Calculated properties

Within DFT-LDA, Y6Ag4AlGa (C2/m) is found to have a calculated band gap E_g of 0.00 eV.
Ga8P7Sb (I-42m) (-1.6% biaxial strain in the (001) plane) was studied in HSE06 hybrid DFT, where its calculated band gap E_g equals 1.77 eV.
Cs2SnBrCl3I2 (Aem2) was studied in HSE06 hybrid DFT, where its calculated band gap E_g equals 2.19 eV.
Within AM05, Mo4W5 (C2/m) is found to have a calculated band gap E_g of 0.00 eV.
ordered Ba0.5Ca0.5Se0.5Te0.5 (R3m) was studied in HSE06 hybrid DFT, where its calculated band gap E_g equals 2.35 eV.
Ti8AgPdZn2 (I4/mmm) was studied in DFT-LDA, where its calculated band gap E_g equals 0.00 eV.
PbTi3O7 (P2_1/m) (under uniaxial strain of -2% in the [100] direction) was studied in HSE06 hybrid DFT, where its calculated band gap E_g equals 3.27 eV.
Cu2In3Bi2 (C2/m) was studied in HSE12, where its calculated band gap E_g equals 0.00 eV.
ST12 Ge ((100) biaxial strain, ε = -1.5%) was studied in TASK, where its calculated band gap E_g equals 1.12 eV.
FeAsO4 (I4_1/a) (at p = 6 GPa) was studied in HSE12, where its calculated band gap E_g equals 3.99 eV.
Within HSE06 hybrid DFT, LaMnGe (Pmmn) (90° magnetic spiral) is found to have a calculated band gap E_g of 0.00 eV.
CaTiS3 (Pm-3m) was studied in r2SCAN meta-GGA, where its calculated band gap E_g equals 0.00 eV.
Within PBEsol+DMFT, NiAg2Cu4 (R3m) (at p = 15 GPa) is found to have a calculated band gap E_g of 0.00 eV.
Within r2SCAN+SOC, TaMoCo5Ni (P4/mmm) is found to have a calculated band gap E_g of 0.00 eV.
ordered In0.1Ga0.1Al0.8As0.4P0.6 (Pm) ((001) biaxial strain, ε = +0.75%) was studied in HSE06 hybrid DFT, where its calculated band gap E_g equals 2.11 eV.
Within r2SCAN meta-GGA, Ag2CuAlTe4 (I-4) is found to have a calculated band gap E_g of 0.00 eV.
Cs2SiF6 (Fm-3m) ((111) biaxial strain, ε = -1%) was studied in GW (G0W0@PBEsol), where its calculated band gap E_g equals 10.74 eV.
Ba2Zn2PBiO (Cm) was studied in r2SCAN0, where its calculated band gap E_g equals 1.65 eV.
Within PBEsol+DMFT, Ta5TiGa2C2 (Amm2) is found to have a calculated band gap E_g of 0.00 eV.
Within DFT-LDA, V3Mn2ReCo3Pt3 (P-1) ((100) biaxial strain, ε = +1.5%) (remark: doubtful) is found to have a calculated band gap E_g of 0.00 eV.
Within HSE06+D3(BJ), AsOF (P21/c) is found to have a calculated band gap E_g of 5.36 eV.
Within HSE03, Pr2Ru2Al2C (C2/m) is found to have a calculated band gap E_g of 0.00 eV.
Pb4N2HCl (R-3m) was studied in HSE06 hybrid DFT, where its calculated band gap E_g equals 0.00 eV.
Within rev-vdW-DF2, InSbSeTe2 (R3m) (at 8 GPa) is found to have a calculated band gap E_g of 0.00 eV.
Within r2SCAN+D3(BJ)-ATM, CH2Br2 (C2/c) is found to have a calculated band gap E_g of 4.51 eV.
ordered CdS0.125Se0.875 (P3m1) was studied in HSE06 hybrid DFT, where its calculated band gap E_g equals 1.58 eV.
Within DFT-LDA, FeSi2 (Fm-3m) (biaxially strained by +1.5% in the (111) plane, cell otherwise fixed) is found to have a calculated band gap E_g of 0.00 eV. When unstrained FeSi2 (Cmce) is measured, the band gap is 0.88 eV (thermal gap extrapolated to 0 K, intrinsic range, resistivity vs temperature).
Within DFT-LDA, PtC2O4 (P2_1/c) is found to have a calculated band gap E_g of 1.36 eV.
Within HSE06 hybrid DFT, HfTiAu2 (C2/m) (+3.6% uniaxial strain along [100]) is found to have a calculated band gap E_g of 0.00 eV.
Ag2Sn5 (C2/m) (in the unit cell of Ag2In5) was studied in HISS+SOC, where its calculated band gap E_g equals 0.00 eV.
Within r2SCAN meta-GGA, Ta2NbIr3Ga3 (Amm2) (in the unit cell of Ta2NbIr3Al3) is found to have a calculated band gap E_g of 0.00 eV.
Within N12, Fe5PdNi6 (Cmmm) is found to have a calculated band gap E_g of 0.00 eV.